Simulation summary

## W2Si (I4/mcm), Ga substituting for Si, 1 in 8
rSCAN results
remark: doubtful: it includes the strain energy of another functional's geometry
substitutional energy: 1.16 eV

## Mg₂GeO₄ (Fd-3m), Cu_Ge defect, 12.5% Cu doping
DFT-HSE06 results
computed widest DOS gap near the Fermi level EF: 3.212 eV
computed ε(lowest unoccupied) − ε(highest occupied): 1.883 eV
net μ_spin per cell: 3 μ_B
maximum atom-resolved spin moment: 1.146 μ_B
experimental value: Mg2GeO4 (spinel, Fd-3m): optical gap 5.1 eV (film, spectroscopic ellipsometry)

## Ni₈P (I4/mmm), (100) surface plane, t_film = 10.9 Å
DFT-HSE06 results
computed band gap Eg: 0.00 eV

## Cs2Te3 (Cmc21), (110) surface, 6.9 Å film
HSE06@PBE results
computed band gap Eg: 1.87 eV

## NaCl-type PuBi
BEEF-vdW results
remark: not the ground state; doubtful: it includes the strain energy of another functional's geometry
heat of formation: -0.44 eV atom⁻¹
experimental value: formation enthalpy -117 kJ/mol (298 K)

## SrMg₄Ga₂ (Cmmm), (100) surface plane, t_film = 4.5 Å
DFT-r2SCAN results
surface energy σ: 0.85 J m-2

## Mg3Ag3Zn2 (Immm)
DFT-HSE06 results
computed band gap Eg: 0.00 eV

## perovskite CaSnO₃, S_O defect (next to 2 Ca and 2 Sn), 1 out of 24
MS1 results
remark: doubtful: it includes the strain energy of another functional's geometry
substitutional energy: 3.82 eV

## Pr₂SOTe (F222)
DFT-PBEsol results
magnetic moment per atom: 0.80 μB per atom

## MoNi₄ (I4/m), (100) surface plane, t_film = 5.7 Å
DFT-PBEsol results
density of states within about 0.2 eV of the Fermi energy: 1.345 states/eV per atom

## Rb4IrO4 (I4/m)
DFT-PBEsol results
remark: not the ground state
K0: 25 GPa

## HgVO₃ (P-1)
rev-vdW-DF2 results
average volume per atom: 14.7 Å^3/atom

## AuAg (P-6m2)
DFT-r2SCAN results
average volume per atom: 17.4 Å^3/atom

## Cd₃SbBr₃ (Pm-3m)
SevenNet-0 (machine-learned potential) results
Voigt–Reuss–Hill shear modulus: 16.13 GPa
polycrystalline Young's modulus (Hill): 43.04 GPa
elastic stiffness constant C11: 79.65 GPa
elastic stiffness constant C12: 24.89 GPa
elastic stiffness constant C44: 11.16 GPa
maximum zone-centre phonon frequency ω_max of the modelled cell: 124.9 cm-1

## TaRh₇ (Fm-3m)
DFT-r2SCAN results
density of states within about 0.4 eV of the Fermi energy: 1.000 states/eV per atom

## Ge₅Si₂C₉ (P1)
GFN1-xTB (tight binding) results
remark: doubtful: it relaxed to a cell whose proportions differ from the given one's by over 8%
density of states within about 0.4 eV of the Fermi energy: 0.206 states/eV per atom